Simulation summary

Si(110) surface with all other sites capped by H, gain peak (mostly the symmetric B-H stretch of BH2 bonded to Si) in the infrared difference spectrum (after less before, reacting groups only, field normal to the surface, 20 cm-1 line width) of the step BH3(g) → BH2* + H* (at two bonded surface atoms (bare Si and bare Si)), 1.3 nm² cell by r2SCAN+rVV10 (remark: not checked against measurements; this method's intensities are noisy on Si and Ge, and weak ones by twofold or more; the product may have lower forms) => IR intensity increase ΔI per cell, as one line of the same peak height 35 km/mol
bare α-quartz SiO2(0001), closed by siloxane bridges, gain peak (mostly the umbrella of CH3 bonded to C) in the infrared difference spectrum (after less before, reacting groups only, field normal to the surface, 20 cm-1 line width) of the step Hf(NEtMe)4 → Hf(NEtMe)3* + NEtMe*, 1.4 nm² cell by r2SCAN+rVV10 (remark: not checked against measurements; the product may have lower forms) => IR intensity increase ΔI per cell, as one line of the same peak height 21 km/mol